When the reaction Al(N(CH3)2)2(dmap)* → Al(N(CH3)2)2* + dmap* on Al-terminated NiAl(100) (dmap: 1-dimethylamino-2-propoxide) is calculated with rev-vdW-DF2 (remark: this method missed its lab check), the forward barrier Ea,fwd, referenced to the adsorbed reactant is 0.42 eV and the saddle-point energy with respect to the gaseous reactant is -2.90 eV.

We ran r2SCAN+rVV10//rev-vdW-DF2 on the reaction CH3CH2I* → C2H5* + I* on Ru(0001) precovered with 2.0 CH2CHCHCH2 per nm² (1.02 nm² cell) (remark: the same calculation in rev-vdW-DF2 missed its lab check on clean surfaces' barriers; the barrier may be too low, as DFT didn't follow the whole path; the top lies below the separated reactants or products) and found that its forward barrier Ea,fwd, referenced to the adsorbed reactant is -0.02 eV and its reverse barrier height, Eb,rev, from products at infinite separation on the surface is 1.90 eV.